compound & space group & method & total magnetic moment per atom [Bohr magnetons per atom] \\
\hline
Cs$_{4}$PtAu$_{3}$ intermetallic & C2/m & r2SCAN+rVV10 & 0.00 \\
strontium selenite & Pnma & r2SCAN+rVV10 & 0.00 \\
Li2Mg2S3 & R-3m & DFT (r2SCAN) & 0.00 \\
manganese(II) selenide & P4/nmm & r2SCAN+rVV10 & 0.00 \\
sodium copper selenide (Na$_{3}$Cu$_{4}$Se$_{4}$) & P2/m & DFT (PBEsol) & 0.00 \\
potassium lithium cobalt fluoride (K$_{2}$LiCoF$_{6}$) & P-3m1 & r2SCAN+U & 0.00 \\
Zr4P3Te2 & P-3m1 & r2SCAN+rVV10 & 0.00 \\
CsKSnClF3 & C2/m & r2SCAN+rVV10 & 0.00 \\